Computed values

With MACE-MPA-0 (machine-learned potential), we obtain for Cd1 S1 Se2 Zn2 (space group P1, #1) a cell volume per atom of 25 Å3/atom.
With DFT (LDA), we obtain for the (11-20) surface of YAlO3 (space group R-3c) (10.5 Å film) an electron affinity χ of 2.7 eV.
Calculations on the Va(V)^{0} defect in Fe2 N3 V1 (space group P3m1, #156) (24-atom supercell, elemental reference states) with DFT (PBEsol) (remark: doubtful) yield an E_f of 2.9 eV.
Calculations on Ge1 Ni1 Ti1 (space group Pnma, #62) with DFT (LDA) yield a calculated electronic gap between occupied and empty levels of 0.000 eV.